1. initially bare TiN(100), with N replaced by O at 1.4 per nm², recoil ejection of Ti from the surface, kick along the outward normal to the Ti atom, which has 4 Ti-N and 1 Ti-O bonds to the surface and lies 0.20 Å below the highest atom, 0.71 nm² cell at 0 K, one trajectory after a recoil of 8.854 eV: r²SCAN molecular dynamics magnetisation integrated within the Ti's atomic spheres at t = 106.56 fs 2.47 μB, magnetisation integrated within the Ti's atomic spheres at t = 137.43 fs 2.50 μB